First-principles data

| Formula | Case | Functional | Remark | Activation barrier from the separately adsorbed reactants [eV] |
|---|---|---|---|---|
| reaction RuCp2* + O* → Ru(cyclo[CCHCHCHCH])(Cp)* + OH* on Ru(10-15) precovered with 8.9 O per nm² | in-plane cell area 1.69 nm² | optB88-vdW//rev-vdW-DF2 | the same calculation in rev-vdW-DF2 missed its lab check on clean surfaces' barriers; the layer rearranges into a higher form than its reference, and a lower one may exist; an adsorbate's ring lies on the surface, and has nearly left its metal; the layer rearranges into a lower form than its reference; the layer has a lower arrangement that the search missed; the barrier may be far too high, as the path may not begin at the reactant's lowest pose; the search may have missed a lower arrangement of the layer | 1.52 |
| Co(CO)4* + O* → Co(CO)3* + CO2* on Co(0001) | - | optB88-vdW//rev-vdW-DF2 | the same calculation in rev-vdW-DF2 missed its lab check; a ligand is bound by another atom than usual; a lower path, on which other bonds change too, may exist; only an estimate, as no saddle converged | 2.12 |
| reaction H2O* + O* → 2 OH* on Ni-terminated δ-Ni2Si(100) (axes b < a < c) precovered with 15.3 Si per nm² | in-plane cell area 1.05 nm² | RPBE//rev-vdW-DF2 | a lower minimum lies just before the saddle; the top lies below the separated reactants or products | -0.09 |
| reaction Ir(MeCp)(chd)* + O* → Ir(cyclo[CH2CHCHCHCHCH])(MeCp)* + OH* on Ir(100) | chd: 1,3-cyclohexadiene | optB88-vdW//rev-vdW-DF2 | the same calculation in rev-vdW-DF2 missed its lab check; an adsorbate's ring lies on the surface, and has nearly left its metal; DFT didn't follow the whole path | 0.74 |
| reaction Al(CH3CH(CH2)CH3)2* + Ni(tmeda)Cl2* → Al(CH3CH(CH2)CH3)2Cl* + Ni(tmeda)Cl* on Al-terminated Ni2Al3(10-11) | tmeda: tetramethylethylenediamine | rev-vdW-DF2 | this method missed its lab check; only an estimate, as no saddle converged | 1.02 |
| reaction Si3H8* + Cl* → SiH3SiH2SiH2* + HCl* on Si/Ti-terminated C54-TiSi2(131) (axes a < b < c) | - | optB88-vdW//rev-vdW-DF2 | the same calculation in rev-vdW-DF2 missed its lab check; close to its periodic image, so may depend on the cell's size; a reactant or product has no intact minimum | 2.22 |
| the reaction Zr(CH3O)(MeCp)2(CH3)* + H* → Zr(CH3O)(MeCp)(CH3)* + MeCpH* on Si-terminated ZrSi2(021) (axes c < a < b) | MeCpH: 1-methylcyclopentadiene | RPBE//rev-vdW-DF2 | the path may rise further; only an estimate, as no saddle converged | 2.29 |
| the reaction Si2H6* + Cl* → SiH3SiH2* + HCl* on Si/Ti-terminated Ti5Si3(0001) | - | RPBE//rev-vdW-DF2 | the program warned about an electronic state; a much lower path may exist | 3.14 |
| reaction H2O* + O* → 2 OH* on Al/Co-terminated CoAl(110) precovered with 6.6 AlCl per nm² | in-plane cell area 0.91 nm² | optB88-vdW//rev-vdW-DF2 | the same calculation in rev-vdW-DF2 missed its lab check on clean surfaces' barriers; an adsorbed state may be short-lived | 0.19 |
| Langmuir–Hinshelwood step cyclo[CCH2CH2CHCCH2CHCH](a) + O(a) → cyclo[CCH2CHCHCCH2CHCH](a) + OH(a) over Rh(100) | - | RPBE//rev-vdW-DF2 | - | 1.19 |
| step NH2* + O* → NH* + OH* on tetragonal MoSi2(110) terminated by Mo/Si | - | r2SCAN+rVV10//rev-vdW-DF2 | the same calculation in rev-vdW-DF2 missed its lab check | 1.01 |
| reaction Co(tmeda)Cl2* + H* → Co(tmeda)Cl* + HCl* on Co/Si-terminated CoSi2(110) | tmeda: tetramethylethylenediamine | optB88-vdW//rev-vdW-DF2 | the same calculation in rev-vdW-DF2 missed its lab check; the path's real top is probably higher; probably too high; only an estimate, as no saddle converged | 0.91 |